Simulation summary

O4 Ti1 Zr1 (space group I-4m2)
functional: PBE
mixing enthalpy with respect to I41/amd TiO₂ and I41/amd ZrO₂: 28.38 meV/atom